Calculated properties

O vacancy with added NH near the interface of SiO2 on Si0.5Ge0.5(001) strained to Si, located in Si0.5Ge0.5, interface 1 at a distance of 0.3 Å | r²SCAN (remark: one site in one model; a metastable level in HSE06; the passivant doesn't stay bonded at the defect; its rebonding leaves an atom further out short of a bond; the same calculation in HSE06 missed its lab check) | (-1/-2) charge transition level above the VBM of Si0.5Ge0.5 0.36 eV